Computed values

## initially bare bixbyite Y₂O₃(111) after replacing 0.5 O per nm² with S, cell area 1.94 nm²
r²SCAN+rVV10 results
remark: from a provisional projection
S-Y ICOHP (avg.), added S attached to 3 Y: -3.50 eV
ICOBI_avg (S–Y) for added S with 3 S–Y bonds: 0.64